Crystal	Case	Functional	Remark	hop length [angstrom]	Largest net host-atom displacement for the hop across the barrier [angstrom]	Single-hop migration barrier from the shallower site (coarser settings) [eV]	Saddle-point energy of that single hop relative to its lower-energy endpoint (lower-precision settings) [eV]
amorphous ZrSiO4	one H2 molecule, at one cell's bottleneck, in a ring of 5 Zr, 4 Si and 9 O atoms, centred 2.04 Å from the nearest atom of the undisturbed glass, closest contact H to O 2.17 Å	r²SCAN+rVV10	a learned potential made the glass	5.0	0.1	0.66	0.76
amorphous phase of Ga$_{2}$O$_{3}$	one Kr atom, at one cell's bottleneck, in a ring of 6 Ga and 6 O atoms, centred 1.23 Å from the nearest atom of the undisturbed glass, closest contact Kr to O 2.53 Å	r²SCAN+rVV10	a learned potential made the glass; bonds of the glass change; a lower path may be missing	2.4	1.9	0.10	2.31
BSG (Si$_{30}$B$_{8}$O$_{72}$, B:Si = 4:15)	one He atom, at one cell's bottleneck, in a ring of 8 Si, 3 B and 11 O atoms, centred 1.99 Å from the nearest atom of the undisturbed glass, closest contact He to O 2.34 Å	r²SCAN+rVV10	the glass is a bond-switching model	4.1	0.1	0.17	0.26